First-principles data

[rev-vdW-DF2] (101) surface of α-cristobalite SiO2 with 4.9 Q³ silanols/nm², band of the Si-O stretch of OH bonded to Si and Zr (one mode per cell) at the reacting site before the step Zr-O-H* + Hf(NMe2)4 → Zr-O-Hf(NMe2)3* + HNMe2 (earlier: ZrCl4 binds at O-H and loses Cl as HCl, then H2O replaces the grafted group's Cl with OH, releasing HCl (three times)), supercell cross-section 1.6 nm² (remark: not checked against measurements): out-of-plane IR intensity per cell = 29 km/mol